Task: estimate the r2SCAN result for RbK₂ReO₄ in I4̄, #82 (at 15 GPa).
Answer: calculated band gap 2.68 eV

Q: What does HSE06 give for KRbNa₂ZrS₃Se in Cm, #8 (remark: doubtful: the cells may differ in a second way, such as a distortion that only some of them made, so their differences needn't come from the stated change)?
A: The calculated band gap is 3.88 eV.

Q: What does CAM-B3LYP give for RbNaSe in P4/nmm, #129?
A: The calculated band gap is 5.54 eV.

Q: What does r2SCAN give for strontium gallium tantalate in I4/m, #87?
A: The calculated band gap is 4.61 eV.

Q: What does HSE06 give for ordered RbNa₀.₅Li₀.₅ZnO₂ in Cm, #8?
A: The calculated band gap is 3.30 eV.

Q: What does vdW-DF-cx give for PdNb2S4Se2 in C2/m (+1% uniaxial strain along [010])?
A: The calculated band gap is 0.00 eV.

Q: What does HSEsol give for KLiCdSe₂ in P3m1, #156 (on the lattice of KLiCdS2)?
A: The calculated band gap is 2.27 eV.

Q: What does LDA give for SnMoS4 in Cm (+4.5% biaxial strain in the (100) plane, other dimensions held)?
A: The calculated band gap is 0.00 eV.

Q: What does PBEsol give for PtNiAl₂ in Fm3̄m, #225?
A: The calculated band gap is 0.00 eV.

Q: What does DD-PBE0 give for SrCaS2 in R-3m?
A: The calculated band gap is 3.91 eV.

Q: What does LAK give for Cr8Al3B in P422 (on the lattice of W8Al3B)?
A: The calculated band gap is 0.00 eV.

Task: estimate the rVV10 result for Hf2SnS6 in C2/m.
Answer: calculated band gap 0.51 eV